When rhombohedral SnZn<sub>2</sub>SiO<sub>6</sub> (R3, #146) (applied [0001]–[1-100] shear of +3.38%) is calculated with rigid-ion Morse (force field), the energy relative to the unstrained structure is 3.124 meV atom⁻¹ and the τ is 3.004 GPa. When hexagonal Nb<sub>2</sub>CO (P-6m2, #187) (applied [11-20]–[1-100] shear of +4.5%) is calculated with CHGNet 0.3.0 (machine-learned potential), the energy relative to the unstrained structure is 3.543 meV atom⁻¹ and the τ is 1.973 GPa.